First-principles data

1. potassium vanadium antimonide (KV$_3$Sb$_5$) in P6/mmm, point defect In$_{\mathrm{Sb}}$ (3-fold site), 1 of 15 replaced: TM density of states within about 0.4 eV of the Fermi level 0.591 states/eV per atom
2. ZrCu$_2$Si$_2$(100) slab in I4/mmm, film thickness 9.3 Å: GGA-PBEsol surface energy 1.97 J/m²
3. Ba$_3$Pd$_7$Ag$_2$ in C2/m, point defect In$_{\mathrm{Ag}}$, 1 of 6 replaced: r²SCAN substitution energy -0.69 eV
4. Ti$_3$CrRu$_4$ in P4/mmm: HSEsol density of states within about 0.2 eV of the Fermi level 0.255 states/eV per atom, spin polarisation near the Fermi level 31.85 %, largest spin moment on one atom 2.929 μB
5. MgZr3Pt2PdAl2 in Amm2: r²SCAN density of states within about 0.2 eV of the Fermi level 0.490 states/eV per atom
6. CaCoMnGe$_2$ in I$\bar{4}$m2: GGA-PBEsol (remark: without LO-TO splitting) highest zone-center phonon frequency 302 cm⁻¹
7. Hf$_2$Zr$_2$Ir$_2$CoNi in P$\bar{4}$m2: r²SCAN+rVV10 calculated band gap 0.00 eV
8. Al$_8$P$_5$Bi$_3$ in Pm: HSE formation energy -0.38 eV per atom
9. HfTa$_4$C$_2$N$_2$ in C2/m: vdW-DF-cx (remark: doubtful: it includes the strain energy of another functional's geometry) formation energy -1.08 eV per atom
10. Zn2SiO4-V in Imma, Au substituting for Si, 1 in 4: r²SCAN+rVV10 (remark: doubtful: it includes the strain energy of another functional's geometry) substitution energy 11.43 eV
11. Sr$_2$LaTaO$_6$ in C2/m: SCAN mean electron effective mass 0.78 electron masses
12. In3PAs2 in I-4m2: GGA-PBEsol (remark: without LO-TO splitting) highest zone-center phonon frequency 300 cm⁻¹